rev-vdW-DF2 gives Al3GaN3As [P3m1] an electronic DOS in a window of about ±0.2 eV centered on the Fermi energy of 0.126 states/eV per atom.